RPBE on r²SCAN+rVV10 geometries gives one Sb atom on free-standing graphene with a divacancy whose 4 rim atoms are replaced by N (remark: not checked against measurements) a trans-sheet penetration energy barrier measured from the as-landed position of 3.30 eV.